crystal; symmetry; case; functional; d_NN(Na–Ga) at q = +1 [angstrom]
Ga7AlAs8; F-43m; interstitial Na, an ordered alloy; DFT-HSE06; 2.63